At the r²SCAN level, InP (P6$_3$mc) (hexagonal wurtzite, shear plane (10$\bar{1}$0), shear direction [$\bar{1}$2$\bar{1}$0], cell otherwise free to deform) shows a length of the most stretched In–P bond at 17.5% shear strain of 2.611 Å, a length of the most stretched In–P bond at 21% shear strain of 2.625 Å, a length of the most stretched In–P bond at 24.5% shear strain of 2.639 Å, a length of the most stretched In–P bond at 28% shear strain of 2.653 Å, a length of the most stretched In–P bond at 31.5% shear strain of 2.666 Å and a length of the most stretched In–P bond at 35% shear strain of 2.673 Å.